Calculated properties

Within r2SCAN+SOC, intermetallic Ir$_{4}$AgRh$_{2}$ (Amm2, No. 38) (remark: doubtful: it includes the strain energy of another functional's geometry) is found to have a mixing energy relative to Ir$_{4}$Rh$_{3}$ and Ir$_{4}$Ag$_{3}$ in the I4/mmm structure of 113.5 meV/atom.